Computed values

formula  space group  case  method  remark  result
rhombohedral LaAlO3  R-3c  Fe_{i} center  HSE  a lower state may be missing; this method missed its lab check on levels  zero phonon line (hole capture at charge +1) 2.99 eV; relaxation energy (hole capture at charge +1) 0.96 eV; mean phonon energy (hole capture at charge +1) 65 meV; lower bound on the Huang Rhys factor (hole capture at charge +1) 14.8; classical barrier to nonradiative capture (hole capture at charge +1) 1.08 eV; emission peak if radiative (hole capture at charge +1) 2.04 eV
zircon (ZrSiO4)  -  zirconium-site vanadium  HSE  this method missed its lab check on levels  zero phonon line (electron capture at charge 0) 4.05 eV; relaxation energy (electron capture at charge 0) 1.35 eV; mean phonon energy (electron capture at charge 0) 69 meV; lower bound on the Huang Rhys factor (electron capture at charge 0) 19.7; classical barrier to nonradiative capture (electron capture at charge 0) 1.35 eV; emission peak if radiative (electron capture at charge 0) 2.70 eV